First-principles data

Formula, Space group, Method, Result
As2 Bi2 Sr1, R3̄m, r2SCAN+rVV10, Bi quadrupolar coupling magnitude 444 MHz; position of the highest-frequency peak in the bismuth NQR spectrum 73.9 MHz; V_zz at the As nucleus -16.0 ×10²¹ V/m²; asymmetry parameter of the electric field gradient at As 0.00; As quadrupolar coupling magnitude 121 MHz; position of the highest-frequency peak in the arsenic NQR spectrum 60.3 MHz
AuZnAl, Fddd, DFT-r2SCAN, Al quadrupolar coupling magnitude 1.20 MHz; position of the highest-frequency peak in the aluminum NQR spectrum 0.327 MHz